DFT results

Fe₄SbAs (Imma) was studied in SevenNet-l3i5 (machine-learned potential) (remark: doubtful: it relaxed to a cell whose proportions differ from the given one's by over 8%), where its formation enthalpy equals -0.03 eV per atom. Within HSE06, InAlO₃ (P2₁/m) is found to have a lowest optical phonon frequency at Γ (imaginary shown as negative) of 86.40 cm^-1. Gd4P3Sb (Cmmm) was studied in PBEsol+SOC, where its density of states within about 0.2 eV of the Fermi energy equals 0.131 states/eV per atom, its maximum local spin moment equals 6.753 μ_B and its maximum absolute site-resolved orbital moment m_orb equals 0.033 μ_B. Within HSE06, TiAuIn₂ (P4/mmm) (-1.2% [001] uniaxial strain) is found to have a lowest optical phonon frequency at Γ (imaginary shown as negative) of 54.83 cm^-1. Pt₄Pd₆LiNi (I4/mmm) was studied in AM05, where its net magnetization equals 0.17 μB per atom. Within LDA, Mg2AuSn (P4/mmm) is found to have an average volume per atom of 19.6 A^3/atom. Within HSE06+BSE, CaBiO₂I (I4mm) (with the lattice vectors of PbBiO₂I) is found to have a median ħω of optical transitions of 5.573 eV. Within PET-MAD-S 1.6 (machine-learned potential), La₂Rh (R3̄m) (-2.4% biaxial strain parallel to (0001), zero out-of-plane strain) is found to have a lowest optical phonon frequency at Γ (imaginary shown as negative) of 74.64 cm^-1. Within PET-OMat-S (machine-learned potential), V₂Ag₂C (R3̄m) is found to have a lowest optical phonon frequency at Γ (imaginary shown as negative) of 61.92 cm^-1. Within HSE06, Zn9AlGa2 (P-1) is found to have an average volume per atom of 15.9 A^3/atom. Ga₃AlAsSb₃ (Pmm2) was studied in rSCAN, where its conduction-band effective mass equals 0.13 m₀. Within HSE06, Au₂CdI₄ (P4̄2m) (with the lattice vectors of Ag₂CdI₄) is found to have a theoretical band gap of 1.86 eV. Within r2SCAN, Cd2Sn2P3Sb (C2) (+4.5% biaxial strain in the (010) plane) (remark: without LO-TO splitting) is found to have a top zone-centre optical mode of 304 cm^-1. Within LDA, Sn₅Si₇ (P3m1) is found to have a theoretical band gap of 0.00 eV. Fr₄Na₄Te₃Se (I4mm) (uniaxial [110] strain of +3%, laterally clamped) was studied in r2SCAN, where its lowest optical phonon frequency at Γ (imaginary shown as negative) equals 26.11 cm^-1. Ti₂AgAl₃ (P3m1) was studied in PBEsol, where its ρ_0λ within the basal plane equals 10.62 10⁻¹⁶ Ω m², its ρ × λ parallel to the c axis equals 16.94 10⁻¹⁶ Ω m², its Poisson's ratio (Hill) equals 0.343, its polycrystalline longitudinal elastic wave velocity v_l equals 5.660 km/s, its v_t (polycrystal) equals 2.766 km/s and its Debye temperature from elastic wave velocities equals 363.9 K. Within PBEsol, Ba₂GeSe₄ (Ama2) is found to have a formation enthalpy of -1.35 eV per atom. Within LDA, NaScS₂O₈ (P3̄m1) (remark: without LO-TO splitting) is found to have a top zone-centre optical mode of 1297 cm^-1. RuPt₂NiAl₄ (Cmmm) was studied in HISS+SOC, where its density of states within about 0.2 eV of the Fermi energy equals 0.211 states/eV per atom. Ti₃Co₂Ag₃ (P6̄2m) was studied in PBEsol (remark: without LO-TO splitting), where its top zone-centre optical mode equals 256 cm^-1. Within HSE06, Al₂AsSb (I4̄2d) is found to have a theoretical lowest direct bandgap of 1.853 eV. IrSi (P4/nmm) was studied in HSE06, where its theoretical band gap equals 0.00 eV. Within mBEEF, CaZn₂S₂Te (P3m1) is found to have a formation enthalpy of -1.08 eV per atom. Ga₅AlPAs₅ (P3m1) was studied in PBEsol, where its hole effective mass m_h* harmonically averaged over directions equals 0.134 m₀, its G_VRH equals 43.06 GPa, its Young's modulus (Voigt–Reuss–Hill average) equals 107.7 GPa, its elastic modulus C11 equals 135.2 GPa and its elastic modulus C12 equals 46.76 GPa.